Simulation summary

MEAM (force field) gives D03 CrFe₃ an enthalpy of mixing ΔH_mix with respect to pure Im3̄m chromium and Im3̄m iron of 80.90 meV per atom.